Q: What does LAK on r²SCAN geometries give for an O atom (neighbours In at 2.14 Å (which has 5 O), In at 2.15 Å (3 O), Zn at 2.19 Å (5 O), In at 2.34 Å (6 O); 3.02 Å from the defect) at an O vacancy holding one H (charge 0; as H on metal; the missing O was bonded to 4 In; nearest metals In at 1.8 Å, In at 2.4 Å, In at 2.7 Å, In at 2.7 Å and Zn at 3.4 Å) in amorphous In-Zn mixed oxide with a molar In-to-Zn ratio of 5:1 (remark: a learned potential made the glass; it may ionize in a larger cell; this form is never the stable one in HSE06)?
A: The net s spin on the atom (in its PAW sphere) is 0.004 electrons and the net p spin on the atom (in its PAW sphere) is 0.045 electrons.

Task: estimate the optB88-vdW//rev-vdW-DF2 result for H$_{2}$* → 2 H* on I-precovered Mo(321) (6.3 I/nm²) (1.11 nm² surface supercell) (remark: the same calculation in rev-vdW-DF2 missed its lab check on clean surfaces' barriers; an adsorbed state may be short-lived; getting through the layer probably has a higher barrier; the saddle is mainly another motion than the bond's breaking).
Answer: activation barrier from the adsorbed reactant 0.14 eV

Q: What does r²SCAN + one-dimensional multiphonon theory with HSE06 coupling give for O-site C next to an O vacancy defect (C$_{\mathrm{O}}$–v$_{\mathrm{O}}$) in monoclinic gallium oxide (first O site 4-coordinate by Ga, mean 2.01 Å, second O site 3-coordinate by Ga, mean 1.87 Å, spin-only moments 1 μB (charge -1) and 0 μB (charge -2), charge -1 in a higher-lying local minimum) (remark: one charge is never the lowest (negative U); the carrier changes its orbital on the way; the host also self-traps holes; from an extrapolated curve; other routes probably dominate; such values missed their lab check badly, and real capture can be far faster)?
A: The direct multiphonon capture cross-section at 300 K (hole capture at charge -2) is 5.6e-18 cm².

Task: estimate the r²SCAN+rVV10 with HSE06 band edges result for interstitial Ti (Ti$_{\mathrm{i}}$) in ordered Mg$_{0.5}$Zn$_{0.5}$Se (P-4m2) (ordered phase of the alloy) (remark: a lower state may be missing; less sure for a partly filled d or f shell; the host's gap may be too narrow).
Answer: transition level above valence band (+2/+1) 1.70 eV and transition level below conduction band (+2/+1) 1.24 eV

Task: estimate the r²SCAN + T-matrix and Boltzmann transport result for O-site P (P$_{\mathrm{O}}$) in rutile tin dioxide (charge state +3, off-site P (interstitial–vacancy-like), free-carrier scattering neglected, defect concentration 1×10²⁰ cm⁻³) (remark: this method missed its lab check on dopants that give free carriers; the defect's scattering is probably a little low).
Answer: lattice thermal conductivity at 300 K (perpendicular to c) 18.0 W/(m K) and lattice thermal conductivity at 300 K (along c) 25.5 W/(m K)

Q: What does G0W0@ωB97X-D3(BJ)//ωB97X-D3(BJ) give for gaseous CClBr3 (name: tribromochloromethane)?
A: The binding energy of occupied level 7 (counted from the highest, with levels of like energy grouped) is 19.9 eV.

Task: estimate the r²SCAN ΔSCF on r²SCAN+rVV10 geometries result for a surface Ti atom (bonded to 5 N, and to Ga of the adsorbate; level with the adsorbate-free surface's top heavy atom) beside the adsorbed product of the step GaMe3 → GaMe2* + Me* on clean (100)-oriented TiN surface (adsorbed at an areal density of 0.86/nm²) (remark: its lab check passed, but had no case like this; the program warned about the relaxation's electronic state; the product may have lower forms).
Answer: core-level Ti 2p3/2 binding-energy shift (relative to the substrate's own line) 0.03 eV, initial-state part of the Ti 2p3/2 shift (relative to the substrate's own line) -0.07 eV and final-state (screening) part of the Ti 2p3/2 shift (relative to the substrate's own line) 0.10 eV

Q: What does HSE06+rVV10 on r²SCAN+rVV10 geometries give for one In atom on suspended single-layer 1T-SnS$_{2}$ with a closest-spaced pair of V_S, one per face (remark: the same calculation in r2SCAN+rVV10 missed its lab check; a lower state that displaces an atom of the sheet isn't counted)?
A: The binding energy (at its deepest site, against the free atom, positive if bound) is 2.34 eV and the energy relative to an adatom on the pristine sheet (at its deepest site) is -0.12 eV.

Task: estimate the r²SCAN+rVV10 result for the reaction Ta-N + NH3 → Ta-NH2 + H-N of one molecule with one Ta-N bond in amorphous Ta3N5 (at one 2.2 Å bond picked for a low transition state and for a low product, with the attacked Ta bonded to 6 N, and the leaving N to 3 Ta at angles of 94° and 172° to the bond) (remark: not checked against measurements; a learned potential made the glass; other bonds change too; the search is unsure in glasses with a metal).
Answer: energy of the molecule beside the bond before it reacts (relative to the free gas and the empty glass) 0.53 eV

Q: What does ωB97M-V//ωB97X-D3(BJ) give for the reactant complex of the gas-phase ligand exchange InHCl2 + BH3 → InH2Cl + BH2Cl (singlet) (remark: not checked against measurements)?
A: The enthalpy at 298 K relative to the separated reactants is -92.0 kJ/mol.

Task: estimate the r²SCAN ΔSCF on r²SCAN+rVV10 geometries result for a C atom (in C6H14NSi; bonded to 3 H and C; one of 4 alike) of reacted SiH3(NiPr2) (split into C6H14NSi (on Rh) and 3 × H (on Rh)) on bare Rh(111) (coverage 1.01 per nm²) (remark: not checked against measurements; other products may be lower; the hole is probably overscreened in this small cell; a charge-transfer final state, so the main line may lie higher).
Answer: core-level C 1s binding-energy shift (relative to C bonded to 3 H and C in gaseous SiH3(NiPr2), after adding the adsorbate-free surface's work function) -0.57 eV

Q: What does HSE06 ΔSCF on r²SCAN+rVV10 geometries give for a C atom (in C2H5Zn; bonded to 3 H and C) of the adsorbed product of the step O-H* + ZnEt2 → O-ZnEt* + C2H6 on GaAs(110) fully covered with Ga-OH and As-H groups (one OH per top Ga, one H per top As) (adsorbed at an areal density of 0.74/nm²) (remark: its lab check passed, but had no case like this; the surface is metastable, as it has a lower form; the product may have lower forms)?
A: The core-level C 1s binding energy (from the vacuum level of the adsorbate-free surface, calibrated to one measured line) is 289.25 eV.